DFT results

Compound & Case & Theory & Remark & Result \\
\hline
low-density amorphous structure of InGaZnO4 at 5.53 grams per cubic centimetre & O atom (bonded to 2 In and 1 Zn; 3.09 Å from the defect) at an O vacancy holding one H (charge +1; as H on metal; the missing O was bonded to 4 In; nearest metals In at 2.2 Å, In at 2.3 Å, In at 2.5 Å, In at 2.5 Å and Ga at 3.5 Å) & HSE06 on r2SCAN geometries & such values missed their lab check; a learned potential made the glass & C_Q (e²qQ/h) of ¹⁷O 5.58 MHz \\
amorphous oxide with a metal composition of In:Ga:Zn = 3:1:1 & O atom (bonded to 2 Ga and 1 Zn at 1.80 to 1.95 Å), quenched structure 2, no defects & HSE06 on r2SCAN geometries & such values missed their lab check; a learned potential made the glass & C_Q (e²qQ/h) of ¹⁷O 4.97 MHz \\
amorphous In-Ga-Zn oxide (In:Ga:Zn = 1:1:4) & O atom (neighbours Ga at 1.90 Å (which has 5 O), In at 2.10 Å (6 O), Zn at 2.11 Å (4 O), Zn at 2.20 Å (4 O); 2.79 Å from the defect) at an O vacancy (charge 0; the missing O was bonded to 1 Ga and 3 Zn; nearest metals Zn at 1.5 Å, Ga at 1.6 Å, Zn at 2.2 Å, Zn at 2.6 Å and Zn at 2.8 Å) & DFT-r2SCAN & such values missed their lab check; a learned potential made the glass; includes a lasting rearrangement of the glass & C_Q (e²qQ/h) of ¹⁷O 3.39 MHz; quadrupolar asymmetry parameter ηQ 0.79 \\
amorphous indium zinc oxide with an atomic In:Zn ratio of 1:1 & O atom (bonded to 3 In and 1 Zn; 3.69 Å from the defect) at interstitial H (charge -1; as a hydroxyl; nearest metals Zn at 2.4 Å, Zn at 2.6 Å, Zn at 2.7 Å, Zn at 2.7 Å and Zn at 2.9 Å) & HSE06 on r2SCAN geometries & such values missed their lab check; a learned potential made the glass; it may ionize in a larger cell; metals trap two of the electrons, and in HSE06 such forms are almost never as stable as charge +1; includes a lasting rearrangement of the glass & C_Q (e²qQ/h) of ¹⁷O 2.80 MHz \\
amorphous In-Ga-Zn oxide (In:Ga:Zn = 1:4:1) & O atom (of a hydroxyl; neighbours Ga at 1.86 Å (which has 4 O), Zn at 2.02 Å (5 O); H at 0.969 Å; 0.97 Å from the defect) at interstitial H (charge +1; as a hydroxyl; nearest metals Ga at 2.3 Å, Zn at 2.5 Å, Ga at 2.5 Å, Ga at 2.5 Å and Zn at 2.8 Å) & HSE06 on r2SCAN geometries & such values missed their lab check; a learned potential made the glass & C_Q (e²qQ/h) of ¹⁷O 7.43 MHz; quadrupolar asymmetry parameter ηQ 0.76 \\
amorphous oxide with a metal composition of In:Ga:Zn = 3:1:2 & O atom (bonded to 2 In and 1 Zn; 3.91 Å from the defect) at interstitial H (charge +1; as a hydroxyl; nearest metals In at 2.6 Å, In at 2.6 Å, In at 2.7 Å, Ga at 2.8 Å and Ga at 2.9 Å) & DFT-r2SCAN & such values missed their lab check; a learned potential made the glass; the sign means little, as η is near 1 & C_Q (e²qQ/h) of ¹⁷O -4.62 MHz; quadrupolar asymmetry parameter ηQ 0.91 \\
amorphous oxide with a metal composition of In:Ga:Zn = 10:1:1 & O atom (bonded to 3 In; 3.33 Å from the defect) at an O vacancy holding one H (charge +1; as H on metal; the missing O was bonded to 3 In; nearest metals In at 1.8 Å, In at 2.2 Å, In at 2.3 Å, In at 3.2 Å and In at 3.6 Å) & DFT-r2SCAN & such values missed their lab check; a learned potential made the glass & C_Q (e²qQ/h) of ¹⁷O 4.68 MHz; quadrupolar asymmetry parameter ηQ 0.22 \\
amorphous indium zinc oxide with an atomic In:Zn ratio of 1:3 & O atom (bonded to 1 In and 3 Zn; 3.42 Å from the defect) at an O vacancy (charge +2; the missing O was bonded to 1 In and 3 Zn; nearest metals Zn at 1.7 Å, In at 2.0 Å, Zn at 2.6 Å, Zn at 3.1 Å and Zn at 3.2 Å) & HSE06 on r2SCAN geometries & such values missed their lab check; a learned potential made the glass & C_Q (e²qQ/h) of ¹⁷O 2.48 MHz \\
amorphous oxide with a metal composition of In:Ga:Zn = 5:1:3 & O atom (bonded to 3 In and 1 Zn at 1.92 to 2.23 Å), quenched structure 2, no defects & r2SCAN with semicore states & such values missed their lab check; a learned potential made the glass & C_Q (e²qQ/h) of ¹⁷O 0.77 MHz \\
amorphous gallium zinc oxide with an atomic Ga:Zn ratio of 2:1 & O atom (bonded to 2 Ga and 1 Zn; 3.31 Å from the defect) at an O vacancy holding one H (charge +1; as H on metal; the missing O was bonded to 3 Ga; nearest metals Ga at 1.8 Å, Ga at 2.0 Å, Ga at 2.3 Å, Ga at 3.3 Å and Zn at 3.4 Å) & HSE06 on r2SCAN geometries & such values missed their lab check; a learned potential made the glass & C_Q (e²qQ/h) of ¹⁷O 5.37 MHz \\
amorphous indium zinc oxide with an atomic In:Zn ratio of 1:2 & O atom (bonded to 2 In and 2 Zn; 3.01 Å from the defect) at an O vacancy (charge 0; the missing O was bonded to 2 In and 3 Zn; nearest metals Zn at 2.0 Å, In at 2.0 Å, Zn at 2.1 Å, In at 2.2 Å and Zn at 2.5 Å) & DFT-r2SCAN & such values missed their lab check; a learned potential made the glass; it may ionize in a larger cell & C_Q (e²qQ/h) of ¹⁷O 2.01 MHz; quadrupolar asymmetry parameter ηQ 0.76 \\
a-Ga2O3 & O atom (bonded to 3 Ga; 3.75 Å from the defect) at interstitial H (charge +1; as a hydroxyl; nearest metals Ga at 2.4 Å, Ga at 2.5 Å, Ga at 2.6 Å, Ga at 2.6 Å and Ga at 2.7 Å) & HSE06 on r2SCAN geometries & such values missed their lab check; a learned potential made the glass & C_Q (e²qQ/h) of ¹⁷O 4.38 MHz \\